A (021)-oriented surface of scandium aluminum nitride (ScAl₇N₈) in Cm, #8 was studied in DFT (r2SCAN), where its surface energy equals 2.1 J/m^2.